DFT results

[HSE06] orthorhombic Cd3HgS2Te2 (Amm2): calculated widest gap near the Fermi level = 0.900 eV, calculated gap between filled and empty levels = 0.900 eV
[LDA] YSc4AlN6 (P3m1), neutral Y vacancy, 48-atom cell (remark: doubtful: the moment doesn't fit the electron count, so bands are partly filled on this k-mesh): calculated widest gap near the Fermi level = 0.268 eV, calculated gap between filled and empty levels = 0.000 eV
[MS-PBEl] TiSTe (R-3m), sheet, 1 layer (remark: doubtful: it includes the strain energy of another functional's geometry): energy of formation = -1.06 eV/atom
[rev-vdW-DF2] titanium tin tantalum sulfide (TiSn2TaS8), V_S× (next to 1 Sn and 2 Ta) in a sheet, 36-atom cell: density of states within about 0.4 eV of the Fermi level = 0.308 states/eV per atom
[PBEsol+DMFT] tetragonal nickel boride (Ni2B) (I4/mcm), Be_Ni, 1 in 16: largest lasting moment of a d shell in the paramagnet = 0.078 μB, largest instantaneous moment of a d shell = 1.038 μB
[r2SCAN] magnesium manganese germanide (MgMnGe), (100)-cut slab, about 8 Å thick, with Zn for the outermost Mg (remark: doubtful): work function = 4.31 eV
[HSE06] triclinic barium calcium aluminum arsenide (Ba2CaAl2As4) (P-1), Ge_Al, 1 in 8 (remark: doubtful): substitution energy = 1.81 eV
[WC] hexagonal Y-Zr compound YZr3 (P63/mmc): calculated band gap = 0.00 eV
[rVV10] rhombohedral TeSe2 (R-3m), two-dimensional crystal, 3 layers: electron affinity = 5.53 eV
[r2SCAN] orthorhombic BaCaCdAsBi (Cmc21), (1 0 0) surface, 6.8 Å film: electron affinity = 3.21 eV
[r2SCAN+SOC] tetragonal V-Au compound VAu3 (P4/nmm), (1 0 0) surface, 4.7 Å film: density of states within about 0.2 eV of the Fermi level = 0.317 states/eV per atom
[PBEsol] hexagonal sodium niobium vanadium sulfide (Na2NbVS4) (P-6m2), v_S× (3-fold site), 32-atom cell (remark: doubtful: a label or description may not fit the structure that was computed): net spin moment of the cell = 2 μB, largest spin moment on one atom = 0.767 μB
[PBEsol] CeSeF (P4/nmm): calculated band gap = 0.00 eV
[LDA] GeSi3 (Pmmn), (001) surface, 16.4 Å film, hydrogen-capped: calculated smallest direct gap = 0.875 eV
[PBEsol] CaMnIn4S8 (R3m), Ga substituting for In (4-fold site), 1 in 8 (remark: not the ground state): density of states within about 0.4 eV of the Fermi level = 0.150 states/eV per atom, spin polarisation near the Fermi level = 64.05 %, net spin moment of the cell = 9.71 μB, largest spin moment on one atom = 4.168 μB
[HSE06] tetragonal tantalum vanadium oxide (TaVO5) (P4/n): median energy of the optical transitions = 7.665 eV
[HSE06] tetragonal zinc titanium oxide (Zn2TiO4) (P4322), Cu_Zn (6-fold site), 1 in 8: lattice constant a = 6.011 Å, lattice constant c = 8.368 Å, mean distance from the doped site to its 6 nearest neighbours = 2.107 Å, change in volume per atom = -0.217 %
[revM06] monoclinic copper aluminum gallium bromide (Cu2AlGaBr8) (C2): calculated band gap = 5.56 eV
[PBEsol] Fe5GaAl2 (I4/mmm), neutral Fe vacancy (next to 4 Al, 2 Fe and 2 Ga), 32-atom cell, from the pure elements: defect formation energy = 0.98 eV
[HSE06] hexagonal perovskite RbCoCl3 (P63/mmc), (11-20) surface, 13.8 Å film (remark: doubtful: the cell's symmetry or starting geometry may have kept it from a lower structure): ionization energy = 7.26 eV
[r2SCAN+SOC] monoclinic zirconium tantalum carbide (ZrTaC) (C2/m), (1 1 0) surface, 6.1 Å film: work function = 2.93 eV
[BEEF-vdW] cubic Y-Zr-Zn compound YZrZn2 (Fm-3m), (1 1 0) surface, 4.8 Å film: work function = 3.20 eV
[r2SCAN] Ca2LuSbO6 (R-3): mean electron mass = 0.42 m_e
[r2SCAN+SOC] chalcopyrite CuInTe2, Bi_Cu, 1 in 8 (remark: doubtful: it includes the strain energy of another functional's geometry): substitution energy = 2.47 eV